r²SCAN-D4//ωB97X-D3(BJ) run on gaseous CoCl(CO)2, name: dicarbonylchlorocobalt (remark: not checked against measurements) finished: vertical ionization energy = 9.21 eV, adiabatic ionization energy = 9.08 eV, electron affinity (vertical) = 1.68 eV, adiabatic electron affinity (EA_a) = 2.21 eV, E(neutral) − E(anion) at the anion's equilibrium geometry = 2.30 eV
ωB97M-V//ωB97X-D3(BJ) run on gaseous InH(NEt2), name: (diethylamido)hydridoindium (remark: not checked against measurements) finished: vertical ionization energy = 7.37 eV, adiabatic ionization energy = 5.98 eV, electron affinity (vertical) = 1.10 eV, adiabatic electron affinity (EA_a) = 1.66 eV, E(neutral) − E(anion) at the anion's equilibrium geometry = 2.00 eV
B2GP-PLYP-D3(BJ)//ωB97X-D3(BJ) run on gaseous Si(SiH3)F, name: fluoro(silyl)silicon finished: vertical ionization energy = 8.51 eV, adiabatic ionization energy = 8.10 eV
PBE0-D3(BJ)//ωB97X-D3(BJ) run on gaseous Ti(CF3)Cl3, name: trichloro(trifluoromethyl)titanium (remark: not checked against measurements) finished: vertical ionization energy = 11.12 eV, adiabatic IE with rearrangement upon ionization = 10.10 eV, electron affinity (vertical) = 2.50 eV, adiabatic electron affinity (EA_a) = 3.05 eV, E(neutral) − E(anion) at the anion's equilibrium geometry = 3.52 eV
PBE0-D3(BJ)//ωB97X-D3(BJ) run on gaseous Zr(OEt)3, name: triethoxozirconium (remark: not checked against measurements) finished: vertical ionization energy = 5.97 eV, adiabatic ionization energy = 5.72 eV, electron affinity (vertical) = 0.14 eV, adiabatic electron affinity (EA_a) = 0.20 eV, E(neutral) − E(anion) at the anion's equilibrium geometry = 0.22 eV
ωB97M-V//ωB97X-D3(BJ) run on gaseous CHF=CF, name: 1,2-difluorovinyl radical (remark: not checked against measurements) finished: vertical ionization energy = 10.42 eV, electron affinity (vertical) = 1.32 eV, E(neutral) − E(anion) at the anion's equilibrium geometry = 2.73 eV
CCSD(T)//ωB97X-D3(BJ) run on gaseous HfCl2(NH2), name: amidodichlorohafnium (remark: not checked against measurements) finished: vertical ionization energy = 7.29 eV, adiabatic ionization energy = 7.12 eV, electron affinity (vertical) = 0.95 eV, adiabatic electron affinity (EA_a) = 1.09 eV, E(neutral) − E(anion) at the anion's equilibrium geometry = 1.29 eV
PBE0-D3(BJ)//ωB97X-D3(BJ) run on gaseous PHBr, name: bromohydridophosphorus (remark: not checked against measurements) finished: vertical ionization energy = 9.14 eV, adiabatic ionization energy = 9.04 eV, electron affinity (vertical) = 1.32 eV, adiabatic electron affinity (EA_a) = 1.46 eV, E(neutral) − E(anion) at the anion's equilibrium geometry = 1.55 eV
r²SCAN-D4//ωB97X-D3(BJ) run on gaseous CdH2, name: cadmium dihydride (remark: not checked against measurements) finished: vertical ionization energy = 10.25 eV, adiabatic ionization energy = 9.98 eV
CCSD(T)//ωB97X-D3(BJ) run on gaseous CFBr3, name: tribromofluoromethane finished: vertical ionization energy = 10.60 eV
PBE0-D3(BJ)//ωB97X-D3(BJ) run on gaseous IrO2, name: iridium dioxide (remark: not checked against measurements) finished: vertical ionization energy = 11.00 eV, adiabatic ionization energy = 10.57 eV, electron affinity (vertical) = 3.41 eV, adiabatic electron affinity (EA_a) = 3.46 eV, E(neutral) − E(anion) at the anion's equilibrium geometry = 3.52 eV
B2GP-PLYP-D3(BJ)//ωB97X-D3(BJ) run on gaseous GaMe2(CF3), name: dimethyl(trifluoromethyl)gallium finished: vertical ionization energy = 10.36 eV